First-principles data

| Formula | Symmetry | Case | Functional | Remark | Result | experimental value |
|---|---|---|---|---|---|---|
| cubic CsPbBr3 | Pm-3m | - | DFT-r2SCAN | - | electron effective mass 0.23 electron masses | - |
| Ga4 Nb1 Rh6 Ti1 | Cmmm | - | HISS+SOC | - | density of states within about 0.4 eV of the Fermi level 0.275 states/eV per atom | - |
| P2 Pt10 Ti1 Zn1 | I4/mmm | - | DFT-PBEsol | - | formation energy -0.61 eV per atom | - |
| Cr3 Fe2 Pt1 | P3m1 | - | DFT-r2SCAN | doubtful | density 9.473 g/cm³; mean distance to the nearest neighbour 2.587 Å; lattice constant a 2.721 Å; lattice constant c 12.65 Å; mean distance from the Cr site to its 12 nearest neighbours 2.661 Å | - |
| rock-salt YN | Fm-3m | under biaxial strain of -1.6% in the (110) plane | DFT-PBEsol | - | energy relative to the unstrained cell 9.060 meV/atom; mean in-plane stress, positive in tension -6.423 GPa | - |
| Ba1 Mn2 N1 P1 | Cmcm | 2.5 GPa | mBEEF | not the ground state; doubtful: the result may owe much to the strain of another method's geometry | largest spin moment on one atom 2.497 μB | - |
| Fe1 Ni1 Pt6 | I4/mmm | - | rMS-RPBEl | doubtful: it includes the strain energy of another functional's geometry | formation energy -0.17 eV per atom | - |
| C6H8N2O4S | P21/m | - | SevenNet-0+D3(BJ) (machine-learned potential) | - | volume 9.8 Å³ per atom | - |
| Sn1 Tm1 Zn1 | P63/mmc | - | DFT-HSE06 | doubtful: the cells may be in different spin or electronic states, so their differences needn't come from the stated change | density of states within about 0.2 eV of the Fermi level 0.233 states/eV per atom; spin polarisation near the Fermi level -21.85 %; largest spin moment on one atom 1.048 μB | - |
| Mo1 Re1 S6 Ti1 | P3m1 | - | rVV10 | - | magnetic moment 0.06 μB per atom | - |
| In1 S2 Sb1 | P4/mmm | - | MACE-MPA-0 (machine-learned potential) | without LO-TO splitting | highest zone-center phonon 169 cm⁻¹ | - |
| Ge2 In2 O5 | P-3m1 | - | DFT (LDA) | - | volume 12.9 Å³ per atom | - |
| Fe1 P2 Ta6 | P-62m | - | DFT-r2SCAN | - | density of states within about 0.2 eV of the Fermi level 0.658 states/eV per atom | - |
| Cd1 S1 Se1 Zn1 | P63mc | - | DFT-PBEsol | - | volume 23.6 Å³ per atom | - |
| C1 Na2 O3 | P21/m | - | DFT-r2SCAN | - | formation energy -1.87 eV per atom | C1 Na2 O3 (C2/m): formation enthalpy = -1131 kJ/mol (298 K) |
| Cr2 Ta5 | C2/m | - | MACE-MPA-0 (machine-learned potential) | - | volume 16.3 Å³ per atom | - |